Calculated properties

HSE06 on r²SCAN geometries predicts that an O atom (bonded to 1 In and 2 Ga at 1.83 to 2.13 Å) in low-density non-crystalline InGaZnO4 (mass density 5.24 g/cm³) (sample 2, generated by quenching, no defect introduced) (remark: such values missed their lab check; a learned potential made the glass) has a ¹⁷O C_Q of 3.93 MHz.